DFT results

When tetragonal In3Ga2AlSb6 (space group P-4m2) is calculated with DFT-HSE06, the computed largest energy gap near the Fermi level is 0.593 eV and the computed HOMO-LUMO energy gap ΔEHL is 0.593 eV.